Computed values

At the DFT-HSE06 level, Si dangling bond back-bonded to two Si and one O near the HfSiO₄/Si(001) interface (0.7 Å into the Si from interface 1, the upper (001) face of Si against HfSiO4, total charge 0, reaction: Si• + H2O → Si-OH + H) (remark: one path at one site in one model; the start was held apart, and is no minimum; the released atom ends up bonded, not free; the path dips below its start; not checked against measurements) shows an energy of the initial state with respect to the neutral dangling bond plus free H₂O of 0.18 eV.